bare tetragonal SrTiO3(001), SrO-ended, ordered monolayer of the carboxylic acid C5H10O2 (R-COOH → RCOO* + H*, R = butyl, H* on a surface anion), areal density 3.3 nm⁻², 1-molecule supercell
functional: optB88-vdW on rev-vdW-DF2 geometries
remark: this kind of calculation missed its lab check; such changes were mostly too negative
ΔWF upon coating (vacuum-level offset, band bending not included): 1.54 eV